Simulation summary

DFT-HSE06 run on Cd7ZnS5Se3 [#156], I incorporated on the Se sublattice (site 1 of 3), 1/9 substitution (remark: doubtful: it includes the strain energy of another functional's geometry) finished: ΔE_sub = 1.55 eV
r2SCAN+SOC run on CaCu2O3 [#59], Pd incorporated on the Cu sublattice, 1/16 substitution (remark: doubtful: it includes the strain energy of another functional's geometry) finished: ΔE_sub = 0.55 eV
optB88-vdW run on Ta4WTe10 [#8], Br incorporated on the Te sublattice (site 5 of 10), 1/30 substitution (remark: doubtful: it includes the strain energy of another functional's geometry) finished: ΔE_sub = -1.03 eV
DFT-HSE06 run on Sr2Ir3AuGa4 [#21], Pb incorporated on the Ga sublattice (site 1 of 3), 1/12 substitution (remark: doubtful: it includes the strain energy of another functional's geometry) finished: ΔE_sub = 1.35 eV
DFT-r2SCAN run on Ta5As2P3 [#187], Sb incorporated on the P sublattice (site 2 of 2), 1/9 substitution finished: ΔE_sub = 2.87 eV
r2SCAN+rVV10 run on gamma-GaSe [R3m], W substituting for Se (site 1 of 2), 1 in 14 finished: ΔE_sub = 6.49 eV
DFT-r2SCAN run on MoCu [#123], Nb incorporated on the Mo sublattice, 1/16 substitution finished: ΔE_sub = -0.30 eV
DFT-r2SCAN run on YSI, Br substituting for S in a sheet, 1 in 12 finished: ΔE_sub = 1.64 eV